Q: What does PBEsol give for ZrW2Mo5 in I4/mmm?
A: The average volume per atom is 16 A^3/atom.